Relaxed structures from a DFT study of a Si vacancy near the interface of Si3N4 on Si(111)

They can include metastable forms and reference structures, such as a clean host or a free molecule. Learned potentials proposed many of the starting structures, and made any amorphous part.

A periodic cell (H25N83Si171), relaxed in r2SCAN:
279
Lattice="11.5491 0 0 0 13.3358 0 -0.9832 0.6514 26.3475" pbc="T T T"
Si 7.428 6.511 0.446
Si 1.612 3.398 0.492
Si 11.139 6.688 0.46
Si 3.614 6.934 0.557
Si 11.227 0.32 0.744
Si 5.275 3.606 0.703
Si 1.786 10.189 0.656
Si 5.688 10.213 0.712
Si 3.494 0.195 0.788
Si 9.322 10.25 0.922
Si 9.343 3.393 1.004
Si 7.496 0.195 1.153
Si 1.642 5.701 1.177
Si 11.315 9.009 1.26
Si 7.477 8.865 1.387
Si 5.441 5.772 1.52
Si 3.685 9.112 1.46
Si 1.576 12.403 1.505
Si 5.471 12.414 1.55
Si 3.483 2.396 1.579
Si 7.258 2.488 1.614
Si 9.321 5.674 1.593
Si 11.326 2.425 1.725
Si 9.436 12.43 1.813
Si 1.67 5.72 3.667
Si 11.323 9.043 3.718
Si 7.453 9.008 3.793
Si 3.637 9.092 3.828
Si 3.556 2.415 3.922
Si 9.352 5.738 3.935
Si 5.511 5.776 3.887
Si 1.631 12.421 3.879
Si 5.488 12.434 3.894
Si 7.383 2.446 3.953
Si 11.308 2.409 4.035
Si 9.426 12.417 4.093
Si 1.69 7.938 4.535
Si 3.564 4.648 4.634
Si 9.4 7.976 4.626
Si 3.574 11.313 4.646
Si 7.423 11.273 4.613
Si 5.481 1.311 4.719
Si 7.414 4.654 4.722
Si 11.319 4.658 4.663
Si 5.526 7.985 4.676
Si 11.331 11.236 4.7
Si 1.671 1.284 4.76
Si 9.33 1.334 4.758
Si 1.69 7.955 6.928
Si -0.25 4.644 7.033
Si 3.585 4.636 7.021
Si 5.516 7.997 7.028
Si 9.382 7.973 6.992
Si -0.236 11.306 7.04
Si 3.593 11.347 7.004
Si 7.415 11.31 6.989
Si 1.678 1.31 7.108
Si 5.509 1.322 7.07
Si 9.337 1.32 7.108
Si 7.434 4.652 7.069
Si 1.691 10.189 7.73
Si 9.352 10.203 7.732
Si -0.23 6.864 7.771
Si 3.598 6.853 7.781
Si 7.434 6.881 7.797
Si 5.496 10.226 7.814
Si -0.265 0.215 7.859
Si 3.608 0.217 7.882
Si 1.659 3.545 7.87
Si 5.519 3.541 7.87
Si 9.356 3.539 7.873
Si 7.405 13.524 7.878
Si 3.618 6.829 10.138
Si -0.226 6.86 10.123
Si 7.419 6.878 10.146
Si 1.694 10.233 10.052
Si 9.35 10.213 10.059
Si -0.258 0.257 10.232
Si 3.624 0.266 10.244
Si 5.492 10.238 10.177
Si 5.547 3.549 10.256
Si 9.343 3.523 10.25
Si 1.663 3.564 10.252
Si 7.396 13.525 10.272
Si -0.242 9.117 10.73
Si 3.555 9.063 10.831
Si 9.355 5.787 10.879
Si 7.437 9.105 10.86
Si 9.368 12.402 10.896
Si 1.7 12.452 10.899
Si 1.694 5.798 11.018
Si -0.279 2.491 11.125
Si 3.609 2.506 11.075
Si 5.535 5.768 11.062
Si 5.458 12.418 11.125
Si 7.437 2.393 11.165
Si -0.219 9.062 13.017
Si 3.465 9.119 13.143
Si 9.368 5.841 13.197
Si 7.353 9.059 13.181
Si 9.375 12.313 13.216
Si 1.701 12.576 13.231
Si 3.587 2.926 13.438
Si 2.043 5.696 13.385
Si 5.255 5.645 13.47
Si 7.475 2.327 13.642
Si -0.331 2.6 13.558
N 3.614 4.775 13.601
Si 5.359 12.438 13.55
Si 9.375 8.086 13.881
Si -0.15 11.279 13.893
Si 5.348 8.04 13.99
Si 7.391 11.269 14.025
Si 1.691 1.548 14.053
Si 1.608 7.998 14.096
Si -0.156 5.046 14.193
Si 3.382 11.192 14.185
Si 9.538 1.047 14.298
Si 7.546 4.668 14.32
Si 5.281 1.382 14.355
H 7.581 11.07 15.495
N 9.701 8.233 15.6
N 5.355 8.662 15.609
N 0.163 11.217 15.634
N 1.92 1.493 15.763
H 7.179 2.029 15.789
N -0.523 5.865 15.806
N 1.067 8.416 15.803
N 3.007 10.472 15.815
N 9.86 13.576 15.861
N 8.066 4.805 16.011
H 9.394 9.119 15.992
N 4.796 1.21 16.093
H 6.095 8.284 16.198
Si 3.355 2.221 16.314
Si -0.405 7.609 16.311
Si 1.343 10.101 16.326
H 1.458 0.839 16.399
H -0.331 3.147 16.618
Si 9.71 5 16.597
Si 4.302 9.57 16.615
Si -0.572 12.389 16.668
N 7.211 2.181 16.797
N 10.249 3.372 16.814
Si 7.105 3.882 17.212
Si 3.964 4.234 17.211
Si 8.773 13.348 17.198
N 7.058 12.983 17.278
Si 5.964 1.119 17.384
N 5.577 4.48 17.376
H 3.229 7.625 17.474
H 8.192 7.849 17.526
H 1.967 5.409 17.613
H 3.523 12.427 17.583
N 5.229 10.553 17.669
N 9.679 11.892 17.663
N 0.652 13.048 17.747
N 3.653 8.499 17.774
N 3.164 2.781 17.928
N 2.921 5.443 17.959
N 10.854 8.134 18.047
N 1.002 10.389 18.027
Si 6.622 11.48 18.04
N 9.579 5.788 18.128
H 0.303 0.54 18.227
Si 9.631 2.704 18.258
N 9.398 1.028 18.433
Si 9.283 7.413 18.388
N 7.862 10.339 18.529
N 3.228 12.144 18.513
N 8.15 3.597 18.619
Si 1.562 11.927 18.718
H 10.153 5.373 18.854
N 5.14 1.414 19.018
Si 0.097 9.322 19.039
H 0.15 3.518 19.117
Si 9.255 11.197 19.136
Si 4.459 11.133 19.17
Si 4.44 8.355 19.277
N -0.606 2.906 19.396
N 6.134 8.096 19.354
H 7.344 1.052 19.544
Si 3.744 2.506 19.471
N 5.891 12.043 19.487
Si 3.07 5.531 19.685
Si 7.353 9.232 19.675
Si 8.706 0.652 19.942
H 1.621 1.73 19.94
N 8.481 7.749 19.985
N 10.354 10.139 20.005
N 3.701 7.079 20.09
N 4.056 4.127 20.244
Si 7.78 4.166 20.155
N 6.58 5.394 20.246
Si 5.59 13.564 20.174
N 4.133 9.784 20.252
N 8.604 12.312 20.31
N 1.191 8.973 20.353
N 2.432 1.927 20.522
N 1.519 6.072 20.496
Si 6.826 6.99 20.453
N 1.515 11.948 20.452
Si 2.21 7.648 20.803
H 9.087 7.847 20.808
N 9.27 4.511 20.924
Si 10.375 3.155 20.973
N 9.181 1.808 21.148
N 6.771 3.227 21.223
Si 5.494 4.392 21.205
N 7.211 9.914 21.212
N 4.377 12.951 21.276
Si 1.371 10.464 21.371
N 6.581 0.641 21.57
Si 2.778 12.487 21.633
Si 7.748 11.53 21.71
N 0.32 3.892 21.77
Si 10.22 10.087 21.782
Si 0.66 5.55 21.877
Si 7.617 1.954 21.968
Si 3.78 9.615 22.023
N 6.529 7.333 22.126
Si 2.074 1.915 22.229
N 2.754 10.901 22.335
N 2.754 8.212 22.35
Si 9.425 5.025 22.516
N -0.839 6.193 22.507
Si 6.612 8.952 22.543
N 0.157 10.42 22.516
N 9.128 11.153 22.6
Si 5.501 13.128 22.578
N 9.614 8.682 22.751
N 2.429 13.636 22.801
N 5.178 4.973 22.853
N 6.537 11.872 23.004
H 2.612 5.468 23.063
N 5.088 9.526 23.061
N 0.6 1.906 23.2
N 3.339 2.667 23.25
N 8.051 5.495 23.314
N 1.691 5.862 23.256
N 9.953 3.619 23.417
Si 6.451 6.096 23.379
Si 0.099 3.514 23.483
Si 10.491 7.462 23.64
N 7.819 1.903 23.665
Si 1.984 7.523 23.756
Si 8.913 9.906 23.789
Si 3.31 1.055 24.047
Si 4.388 3.84 23.996
N 4.979 13.897 24.023
N 0.438 8.192 24.12
N 7.295 9.514 24.079
Si 5.949 10.635 24.067
Si 0.206 9.932 24.176
Si 6.367 1.53 24.563
Si 9.125 2.672 24.593
Si 0.591 1.709 24.911
N 5.609 2.988 24.868
N 10.183 10.152 24.902
Si 8.351 5.699 24.996
H 3.921 7.931 24.953
H 2.045 11.174 24.971
N 6.726 6.446 25.143
N 9.683 6.87 25.12
N 0.639 3.489 25.161
H 6.289 3.667 25.208
N 2.965 7.654 25.159
H 4.96 12.247 25.208
H 3.318 5.531 25.314
N 1.141 10.826 25.266
H 10.144 11.082 25.302
N 2.169 0.994 25.398
N 10.353 1.472 25.362
N 3.864 4.68 25.384
N 5.06 11.243 25.37
N 8.534 4.037 25.601
H 7.689 13.343 25.612
H 8.15 11.296 25.833
N 7.087 0.78 25.869

A periodic cell (H25N83Si171), relaxed in r2SCAN:
279
Lattice="11.5491 0 0 0 13.3358 0 -0.9832 0.6514 26.3475" pbc="T T T"
Si 7.412 6.515 0.446
Si 1.603 3.392 0.498
Si 11.13 6.691 0.477
Si 3.606 6.946 0.582
Si 3.487 0.193 0.737
Si 11.208 0.317 0.729
Si 5.264 3.616 0.685
Si 1.777 10.193 0.667
Si 5.68 10.219 0.72
Si 9.311 10.248 0.928
Si 9.339 3.389 0.984
Si 7.471 0.196 1.143
Si 1.634 5.7 1.185
Si 11.309 9.01 1.279
Si 7.465 8.866 1.394
Si 5.431 5.772 1.529
Si 3.676 9.122 1.48
Si 1.568 12.412 1.486
Si 3.482 2.388 1.558
Si 7.249 2.493 1.601
Si 9.305 5.67 1.589
Si 5.451 12.418 1.554
Si 11.315 2.419 1.719
Si 9.415 12.434 1.803
Si 1.661 5.717 3.677
Si 11.316 9.038 3.731
Si 7.439 9.004 3.802
Si 3.627 9.095 3.846
Si 3.548 2.41 3.91
Si 7.37 2.448 3.948
Si 9.334 5.733 3.935
Si 5.499 5.771 3.896
Si 1.623 12.424 3.865
Si 5.471 12.438 3.902
Si 11.293 2.407 4.03
Si 9.412 12.417 4.086
Si 3.554 4.64 4.642
Si 1.685 7.933 4.552
Si 9.39 7.972 4.628
Si 7.409 11.273 4.613
Si 1.66 1.281 4.749
Si 5.469 1.316 4.73
Si 7.399 4.65 4.736
Si 11.302 4.655 4.66
Si 5.513 7.981 4.687
Si 11.322 11.239 4.692
Si 3.559 11.319 4.658
Si 9.315 1.333 4.755
Si 1.691 7.943 6.949
Si 3.574 4.628 7.036
Si 11.276 4.641 7.03
Si 5.504 7.988 7.04
Si 9.374 7.967 6.995
Si -0.241 11.303 7.034
Si 7.404 11.306 6.992
Si 3.58 11.352 7.019
Si 1.662 1.304 7.096
Si 5.494 1.332 7.089
Si 9.321 1.318 7.106
Si 7.415 4.651 7.088
Si 1.683 10.182 7.738
Si 9.348 10.201 7.724
Si 3.597 6.836 7.822
Si -0.238 6.857 7.778
Si 7.427 6.883 7.809
Si 5.483 10.22 7.815
Si -0.28 0.211 7.854
Si 3.589 0.227 7.899
Si 1.633 3.535 7.852
Si 5.504 3.545 7.918
Si 9.337 3.533 7.884
Si 7.39 13.521 7.878
Si -0.229 6.844 10.13
Si 1.69 10.216 10.061
Si 9.35 10.207 10.05
Si 1.618 3.553 10.225
Si 3.633 6.794 10.193
Si 7.391 6.879 10.155
Si 5.476 10.229 10.178
Si -0.277 13.587 10.228
Si 3.594 0.289 10.269
Si 9.319 3.517 10.266
Si 5.538 3.588 10.323
Si 7.38 13.518 10.272
Si -0.249 9.102 10.734
Si 3.55 9.039 10.847
Si 9.336 5.789 10.873
Si 7.438 9.115 10.855
Si 1.677 12.442 10.896
Si 9.353 12.394 10.889
Si 1.681 5.761 11.031
Si -0.309 2.473 11.146
Si 3.569 2.553 11.091
Si 5.434 12.417 11.105
Si 7.416 2.377 11.184
Si 5.556 5.788 11.199
Si -0.2 8.992 13.021
Si 9.337 5.849 13.188
Si 3.503 9.027 13.161
Si 7.395 9.149 13.173
Si 9.376 12.301 13.21
Si 1.644 12.499 13.226
Si 3.029 3.099 13.353
Si 1.95 5.452 13.397
Si 5.309 12.426 13.516
Si -0.462 2.59 13.593
Si 5.424 5.71 13.626
Si 7.454 2.321 13.66
Si 9.372 8.088 13.876
Si -0.171 11.201 13.88
Si 5.483 8.062 13.983
Si 7.384 11.331 14.011
Si 1.5 1.435 14.054
Si -0.242 5.051 14.146
Si 1.632 7.886 14.093
Si 3.365 11.13 14.156
Si 9.484 1.018 14.296
Si 7.593 4.699 14.309
Si 5.352 1.302 14.486
N 4.15 2.606 14.628
H 7.559 11.13 15.484
N 9.71 8.236 15.6
N 5.413 8.684 15.615
N 0.176 11.17 15.625
N 1.959 1.447 15.752
H 7.178 2.09 15.825
N -0.506 5.865 15.799
N 1.09 8.377 15.801
N 3.025 10.451 15.813
N 9.885 13.551 15.863
N 8.153 4.777 16.006
H 9.413 9.127 15.989
Si 3.532 1.947 16.135
N 4.853 0.815 16.191
H 6.144 8.31 16.218
Si -0.397 7.6 16.297
Si 1.369 10.061 16.31
H 1.449 0.898 16.446
H -0.289 3.097 16.603
Si 9.774 4.99 16.61
Si 4.338 9.57 16.603
Si -0.532 12.357 16.644
N 7.044 2.273 16.818
N 10.328 3.373 16.885
Si 7.191 3.946 17.225
Si 8.851 13.305 17.221
N 7.149 12.981 17.323
Si 6.011 1.042 17.423
N 5.758 4.791 17.427
H 3.211 7.666 17.481
H 8.194 7.824 17.528
N 3.479 2.904 17.615
Si 4.211 4.451 17.552
H 2.049 5.337 17.571
H 3.546 12.426 17.568
N 5.253 10.557 17.674
N 9.744 11.869 17.688
N 0.676 13.04 17.733
N 3.68 8.514 17.78
N 2.942 5.507 18.02
N 10.86 8.136 18.048
N 1.029 10.364 18.02
Si 6.652 11.478 18.04
N 9.616 5.782 18.142
H 0.25 0.47 18.254
Si 9.697 2.703 18.31
N 9.415 1.031 18.441
Si 9.297 7.406 18.383
N 7.885 10.34 18.536
N 3.242 12.153 18.5
N 8.203 3.597 18.633
Si 1.579 11.902 18.691
H 10.2 5.386 18.871
N 5.12 1.406 19.013
Si 0.103 9.319 19.035
H 0.212 3.433 19.238
Si 4.475 11.147 19.161
Si 9.276 11.192 19.151
Si 3.766 2.519 19.324
Si 4.448 8.38 19.288
N 6.138 8.107 19.365
H 7.341 1.062 19.533
N -0.584 2.865 19.493
N 5.904 12.063 19.469
Si 3.035 5.591 19.747
Si 7.364 9.237 19.678
Si 8.7 0.653 19.942
H 1.812 1.354 19.901
N 8.49 7.753 19.987
N 10.364 10.132 20.018
N 4.082 4.153 20.13
N 3.702 7.116 20.126
Si 7.817 4.172 20.161
Si 5.568 13.561 20.178
N 6.614 5.403 20.25
N 4.137 9.811 20.26
N 8.611 12.316 20.316
N 2.436 2.012 20.365
N 1.191 8.989 20.363
N 1.511 11.95 20.427
N 1.521 6.102 20.544
Si 6.84 7.003 20.457
Si 2.212 7.691 20.84
H 9.097 7.853 20.808
N 9.299 4.516 20.938
Si 10.371 3.128 21.061
N 9.156 1.797 21.164
N 6.777 3.229 21.201
Si 5.514 4.397 21.177
N 7.209 9.925 21.213
N 4.375 12.904 21.259
Si 1.359 10.482 21.374
N 6.551 0.65 21.56
Si 2.764 12.498 21.603
Si 7.755 11.535 21.716
N 0.405 3.892 21.81
Si 10.222 10.081 21.792
Si 0.686 5.565 21.935
Si 7.594 1.948 21.964
Si 3.778 9.658 22.03
Si 2.022 2.03 22.133
N 6.523 7.348 22.126
N 2.738 10.936 22.344
N 2.753 8.258 22.377
Si 9.42 5.04 22.523
N -0.823 6.181 22.547
Si 6.604 8.969 22.544
N 0.154 10.43 22.525
N 9.13 11.149 22.604
Si 5.485 13.12 22.567
N 2.4 13.732 22.665
N 5.165 4.986 22.813
N 9.617 8.677 22.76
N 6.547 11.893 23.014
H 2.645 5.522 23.1
N 5.087 9.558 23.062
N 0.566 1.903 23.178
N 3.293 2.732 23.188
N 8.047 5.507 23.312
N 1.72 5.905 23.292
N 9.944 3.587 23.36
Si 6.444 6.108 23.371
Si 0.096 3.512 23.506
N 7.787 1.905 23.659
Si 10.494 7.468 23.665
Si 1.994 7.565 23.786
Si 8.912 9.905 23.796
Si 3.26 1.1 23.959
Si 4.361 3.87 23.967
N 4.925 13.921 23.974
N 0.436 8.208 24.137
N 7.292 9.521 24.081
Si 5.955 10.654 24.078
Si 0.201 9.948 24.188
Si 6.322 1.532 24.544
Si 9.107 2.661 24.57
N 5.569 2.996 24.832
Si 0.563 1.685 24.884
N 10.178 10.159 24.907
Si 8.34 5.707 25.001
H 3.922 7.995 24.99
H 2.05 11.171 24.99
N 6.71 6.446 25.136
N 9.673 6.876 25.132
N 0.62 3.475 25.165
H 6.244 3.67 25.192
N 2.971 7.697 25.185
H 4.933 12.257 25.214
N 2.154 0.985 25.336
N 10.326 1.461 25.339
H 3.319 5.564 25.307
N 1.137 10.838 25.275
H 10.13 11.082 25.32
N 3.857 4.708 25.364
N 5.057 11.256 25.376
N 8.541 4.036 25.575
H 7.639 13.338 25.59
N 7.022 0.763 25.847
H 8.143 11.285 25.834

A periodic cell (H25N83Si171, charge +1, net moment 1 μB), relaxed in r2SCAN:
279
Lattice="11.5491 0 0 0 13.3358 0 -0.9832 0.6514 26.3475" pbc="T T T"
Si 7.408 6.511 0.443
Si 1.6 3.391 0.502
Si 11.125 6.691 0.477
Si 3.604 6.949 0.585
Si 3.481 0.191 0.735
Si 11.199 0.314 0.73
Si 5.263 3.616 0.679
Si 1.772 10.195 0.667
Si 5.675 10.218 0.72
Si 9.305 10.247 0.925
Si 9.341 3.386 0.974
Si 7.463 0.194 1.142
Si 1.631 5.7 1.181
Si 11.303 9.012 1.272
Si 7.46 8.863 1.389
Si 5.427 5.771 1.527
Si 3.67 9.125 1.48
Si 1.562 12.412 1.484
Si 3.482 2.387 1.552
Si 7.248 2.493 1.591
Si 9.302 5.666 1.583
Si 5.444 12.417 1.552
Si 11.312 2.416 1.717
Si 9.407 12.432 1.801
Si 1.658 5.717 3.671
Si 11.313 9.04 3.724
Si 7.435 9.004 3.794
Si 3.622 9.098 3.843
Si 3.546 2.41 3.904
Si 7.368 2.447 3.939
Si 9.331 5.731 3.929
Si 5.496 5.77 3.892
Si 1.619 12.424 3.862
Si 5.466 12.437 3.898
Si 11.29 2.405 4.027
Si 9.408 12.416 4.082
Si 1.681 7.934 4.544
Si 3.551 4.64 4.634
Si 9.386 7.972 4.615
Si 7.405 11.273 4.606
Si 1.657 1.282 4.742
Si 5.468 1.315 4.719
Si 9.312 1.332 4.748
Si 7.396 4.648 4.727
Si 11.3 4.654 4.652
Si 5.508 7.981 4.679
Si 11.319 11.24 4.687
Si 3.554 11.32 4.654
Si 1.687 7.946 6.939
Si 3.571 4.627 7.028
Si 11.274 4.641 7.022
Si 5.499 7.991 7.032
Si 9.372 7.971 6.979
Si -0.244 11.305 7.029
Si 7.401 11.306 6.984
Si 3.576 11.354 7.014
Si 1.66 1.304 7.088
Si 5.493 1.328 7.077
Si 9.319 1.317 7.098
Si 7.415 4.649 7.078
Si 1.68 10.184 7.732
Si 9.345 10.203 7.714
Si -0.281 0.213 7.848
Si 1.632 3.533 7.844
Si 3.592 6.837 7.808
Si -0.243 6.859 7.759
Si 7.425 6.884 7.786
Si 5.48 10.224 7.807
Si 3.587 0.23 7.891
Si 5.503 3.541 7.898
Si 9.337 3.531 7.873
Si 7.389 13.521 7.87
Si 9.349 10.211 10.04
Si -0.237 6.854 10.107
Si 7.413 6.891 10.13
Si 1.686 10.222 10.055
Si -0.279 0.253 10.223
Si 1.613 3.553 10.217
Si 3.615 6.806 10.18
Si 5.472 10.237 10.168
Si 3.592 0.288 10.262
Si 9.322 3.512 10.254
Si 5.544 3.561 10.3
Si 7.38 13.514 10.264
Si -0.252 9.105 10.726
Si 3.548 9.048 10.841
Si 7.433 9.122 10.842
Si 9.342 5.783 10.859
Si 1.676 12.447 10.893
Si 9.353 12.395 10.885
Si 1.663 5.766 11.007
Si -0.31 2.473 11.145
Si 3.569 2.554 11.083
Si 5.563 5.778 11.111
Si 5.433 12.422 11.105
Si 7.425 2.37 11.177
Si -0.208 9.002 13.012
Si 9.35 5.859 13.172
Si 3.48 9.049 13.155
Si 7.409 9.164 13.159
Si 9.378 12.302 13.205
Si 1.645 12.517 13.223
Si 3.053 3.101 13.352
Si 1.881 5.492 13.37
Si 5.705 5.82 13.518
Si 5.308 12.434 13.516
Si -0.469 2.595 13.596
Si 7.464 2.291 13.654
Si 9.372 8.092 13.882
Si -0.168 11.212 13.885
Si 5.466 8.138 13.995
Si 7.383 11.342 14.016
Si 1.499 1.465 14.064
Si 1.619 7.906 14.096
Si -0.262 5.046 14.168
Si 3.361 11.149 14.169
Si 9.494 1.009 14.309
Si 7.685 4.636 14.325
Si 5.359 1.307 14.496
N 4.173 2.629 14.629
H 7.559 11.124 15.484
N 9.709 8.234 15.6
N 5.416 8.71 15.626
N 0.174 11.172 15.625
N 1.974 1.472 15.751
H 7.198 2.062 15.833
N -0.501 5.861 15.81
N 1.085 8.379 15.797
N 3.02 10.455 15.816
N 9.883 13.548 15.871
N 8.195 4.742 16.013
H 9.402 9.117 15.999
Si 3.547 1.976 16.145
N 4.859 0.833 16.192
H 6.17 8.363 16.215
Si -0.399 7.602 16.307
Si 1.363 10.065 16.316
H 1.468 0.915 16.444
Si 9.806 4.973 16.649
Si 4.329 9.581 16.621
H -0.232 3.105 16.669
Si -0.533 12.355 16.653
N 7.073 2.249 16.826
N 10.373 3.365 16.926
Si 7.212 3.922 17.232
Si 8.849 13.302 17.232
N 7.148 12.97 17.324
Si 6.017 1.034 17.431
N 5.782 4.769 17.395
H 2.088 5.333 17.537
H 3.212 7.662 17.487
H 8.203 7.812 17.529
N 3.485 2.906 17.631
H 3.547 12.428 17.576
Si 4.251 4.441 17.675
N 5.247 10.561 17.684
N 9.743 11.863 17.691
N 0.68 13.045 17.728
N 3.675 8.514 17.785
N 2.957 5.517 18.024
N 10.86 8.138 18.045
N 1.024 10.368 18.02
Si 6.651 11.472 18.05
N 9.628 5.779 18.165
H 0.253 0.472 18.252
Si 9.722 2.687 18.343
Si 9.3 7.403 18.397
N 9.422 1.018 18.455
N 7.883 10.331 18.536
N 3.24 12.155 18.506
N 8.223 3.585 18.639
Si 1.578 11.906 18.696
H 10.149 5.363 18.931
N 5.119 1.394 19.014
Si 0.101 9.32 19.039
Si 4.472 11.15 19.176
Si 9.273 11.185 19.155
Si 3.755 2.491 19.326
H 0.214 3.42 19.297
Si 4.443 8.382 19.297
N 6.134 8.102 19.366
H 7.34 1.05 19.533
N -0.574 2.835 19.54
N 5.907 12.058 19.478
Si 3.014 5.606 19.746
Si 7.359 9.233 19.682
H 1.778 1.387 19.898
Si 8.697 0.642 19.953
N 8.489 7.752 19.992
N 10.361 10.126 20.02
N 4.101 4.161 20.071
N 3.694 7.12 20.133
Si 7.827 4.165 20.164
N 6.624 5.398 20.244
Si 5.567 13.555 20.185
N 4.133 9.812 20.266
N 8.605 12.305 20.32
N 2.426 2.018 20.368
N 1.189 8.992 20.364
N 1.502 11.951 20.427
Si 6.838 6.999 20.458
N 1.513 6.105 20.555
H 9.09 7.856 20.818
N 9.308 4.51 20.939
Si 2.205 7.697 20.851
Si 10.365 3.105 21.107
N 9.144 1.782 21.177
N 6.777 3.223 21.195
Si 5.522 4.396 21.166
N 7.202 9.918 21.216
N 4.367 12.897 21.257
Si 1.354 10.484 21.378
N 6.541 0.647 21.564
Si 2.753 12.504 21.604
Si 7.749 11.526 21.721
N 0.433 3.883 21.83
Si 10.218 10.074 21.795
Si 7.583 1.941 21.968
Si 0.695 5.561 21.954
Si 3.772 9.663 22.038
Si 2.001 2.043 22.138
N 6.516 7.342 22.125
N 2.732 10.942 22.346
N 2.745 8.266 22.384
Si 9.419 5.041 22.521
Si 6.596 8.963 22.547
N 0.149 10.427 22.528
N -0.818 6.17 22.561
N 9.124 11.14 22.607
Si 5.475 13.114 22.571
N 2.391 13.742 22.658
N 5.16 4.979 22.801
N 9.614 8.669 22.761
N 6.541 11.889 23.015
H 2.656 5.534 23.112
N 5.081 9.555 23.067
N 0.549 1.892 23.185
N 3.28 2.736 23.188
N 9.941 3.565 23.331
N 8.045 5.505 23.309
N 1.729 5.912 23.304
Si 6.44 6.101 23.369
Si 0.096 3.505 23.518
N 7.775 1.902 23.662
Si 10.494 7.464 23.671
Si 1.993 7.572 23.796
Si 8.907 9.896 23.799
Si 3.25 1.102 23.955
Si 4.353 3.869 23.963
N 4.913 13.92 23.972
N 0.432 8.209 24.144
N 7.286 9.514 24.082
Si 5.952 10.65 24.082
Si 0.196 9.948 24.192
Si 6.31 1.528 24.546
Si 9.102 2.651 24.563
N 5.56 2.994 24.829
Si 0.55 1.673 24.889
N 10.172 10.156 24.911
Si 8.337 5.705 24.999
H 3.92 8.016 24.997
H 2.041 11.181 24.988
N 6.705 6.439 25.133
N 9.668 6.875 25.134
N 0.608 3.468 25.172
H 6.236 3.669 25.187
N 2.972 7.707 25.191
H 4.925 12.254 25.213
N 2.146 0.981 25.335
N 10.315 1.453 25.338
H 3.322 5.572 25.303
N 1.132 10.841 25.276
H 10.121 11.085 25.311
N 3.857 4.714 25.359
N 5.051 11.254 25.377
N 8.55 4.033 25.565
H 7.627 13.331 25.587
N 7.011 0.756 25.846
H 8.134 11.286 25.832
